DFT results

The etch step (*O)SiF3 + HCl(g) → *OH + SiClF3(g) (HCl breaking the last Si-O back bond) on α-cristobalite SiO2(101) with 4.9 single silanols per nm² (1.63 nm² cell) was studied in HSE06-D3(BJ)//r²SCAN+rVV10 with a ωB97M-V cluster correction (remark: r2SCAN+rVV10 missed its lab check on barriers), where its reaction barrier measured from the adsorbed initial state equals 1.28 eV, its transition-state energy relative to the separated reactants equals 0.87 eV and its ΔE‡_rev (adsorbed products → TS) equals 0.64 eV.